r2SCAN gives an O atom (bonded to 1 In, 1 Ga and 2 Zn; 3.72 Å from the defect) at interstitial H (charge +1; as a hydroxyl; nearest metals Ga at 2.4 Å, Zn at 2.5 Å, In at 2.6 Å, In at 3.1 Å and Zn at 3.1 Å) in amorphous InGaZnO4 quenched at 3 K/ps (remark: not checked against measurements; a learned potential made the glass; without the cell's charged background, about 0.2 eV higher per unit of positive charge; with the core hole its sign may differ) an O 1s XPS binding energy shift (initial-state approximation) referenced to the mean of all O sites in the defect-free film of 0.14 eV and an initial-state O 1s core-level binding energy shift relative to the same atom in the defect-free structure of 0.23 eV.